First-principles data

* Sn3Ge2Si3 (No. 156), external pressure of 2 GPa: DFT (r2SCAN) DOS within ~0.2 eV of EF 0.150 states/eV per atom
* Ir5Co (No. 65): MS-PBEl DOS within ~0.2 eV of EF 0.994 states/eV per atom
* AgCuIn (No. 139): DFT-PBEsol DOS within ~0.2 eV of EF 0.399 states/eV per atom
* RhCoZnAl (F-43m): DFT-PBEsol DOS within ~0.2 eV of EF 0.451 states/eV per atom, average Fermi velocity 4.837 10⁵ m/s, G_Hill 96.39 GPa, E_Hill 248.9 GPa, c11 288.2 GPa, c12 153.4 GPa
* Sr2PtAl (No. 160), +1.2% biaxial strain parallel to (0001): DFT (LDA) DOS within ~0.2 eV of EF 0.823 states/eV per atom, average Fermi velocity 4.188 10⁵ m/s
* Ca2Ni3As (No. 166), +3.6% [0001]/[11-20] shear strain: DFT (r2SCAN) DOS within ~0.2 eV of EF 0.539 states/eV per atom, energy difference ΔE with respect to the unstrained lattice 2.156 meV atom⁻¹, tangential stress 1.186 GPa
* NiCu2Al4 (No. 65): DFT (LDA) DOS within ~0.2 eV of EF 0.189 states/eV per atom
* La2Pt4InPb3 (No. 115), at the lattice parameters of La2Pt4InSn3: AM05 (remark: doubtful) DOS within ~0.2 eV of EF 0.547 states/eV per atom
* BaAu2Ge (No. 194), at the lattice parameters of BaNi2Ge: DFT-PBEsol DOS within ~0.2 eV of EF 0.411 states/eV per atom
* PdNi2InSb (P3m1), +1% biaxial strain in the (0001) plane: LAK DOS within ~0.2 eV of EF 0.510 states/eV per atom
* Cu5PtNi2 (No. 139): DFT (r2SCAN) DOS within ~0.2 eV of EF 0.702 states/eV per atom, G_Hill 64.86 GPa, E_Hill 174.9 GPa, c11 244.9 GPa, c12 158.8 GPa, c13 173.9 GPa
* Ba2MnVO6 (Fm-3m), at 10 GPa: PBEsol+SOC DOS within ~0.2 eV of EF 0.227 states/eV per atom, maximum spin magnetic moment on a single atom 2.236 μ_B, maximum on-site orbital magnetic moment (absolute value) 0.013 μ_B
* Li2NiIn (F-43m), on the lattice of Li2PtIn: vdW-DF-cx DOS within ~0.2 eV of EF 0.516 states/eV per atom, average Fermi velocity 6.281 10⁵ m/s, maximum spin magnetic moment on a single atom 0.000 μ_B, isotropic Poisson ratio (VRH) 0.263, polycrystalline longitudinal elastic wave velocity vl 3.963 km/s, aggregate shear-wave velocity VS 2.247 km/s
* B19 MoPt, uniaxial strain ε = -1% along [100]: DFT (LDA) DOS within ~0.2 eV of EF 0.756 states/eV per atom, average Fermi velocity 3.629 10⁵ m/s
* MgZr4N5 (No. 87): MS0 DOS within ~0.2 eV of EF 0.214 states/eV per atom
* Lu2Mo2C3 (No. 12), +0.75% biaxial strain parallel to (001): PBEsol+SOC DOS within ~0.2 eV of EF 0.320 states/eV per atom
* Ca2Au2Ga3Al (No. 8), external pressure of 8 GPa: DFT-PBEsol DOS within ~0.2 eV of EF 0.296 states/eV per atom
* Mo4Cr (No. 87): rSCAN DOS within ~0.2 eV of EF 0.634 states/eV per atom
* Ag3BiSe4 (I-42m), +1.2% biaxial strain in the (001) plane: hybrid DFT (HSE06) DOS within ~0.2 eV of EF 0.210 states/eV per atom
* AuCu3-type YSn3: PBEsol+U DOS within ~0.2 eV of EF 0.552 states/eV per atom, average Fermi velocity 7.346 10⁵ m/s
* Pt3Cu5 (P4mm): hybrid DFT (HSE06) DOS within ~0.2 eV of EF 0.324 states/eV per atom
* Mn2N (No. 162): OFR2 DOS within ~0.2 eV of EF 0.620 states/eV per atom, spin polarization near EF 11.89 %, maximum spin magnetic moment on a single atom 2.256 μ_B; vs experiment: Mn2N (ξ-Fe2N type, Pbcn): ordered moment 1.4 μB (for Mn, 230 K, neutron diffraction)
* HgPb4Se4Te (No. 107): hybrid DFT (HSE06) DOS within ~0.2 eV of EF 0.024 states/eV per atom
* TaAlGe (No. 63): hybrid DFT (HSE06) DOS within ~0.2 eV of EF 0.192 states/eV per atom